Computed values

formula, symmetry, case, functional, result
Ga4TeSe2S, P3m1, -, HSE06@PBE, calculated width of the largest electronic gap close to EF 1.253 eV; calculated HOMO-LUMO gap 1.253 eV
InGaAsSb, R3m, "(112̄0) slab, thickness t = 4.4 Å", GGA-PBEsol, ionisation energy 4.97 eV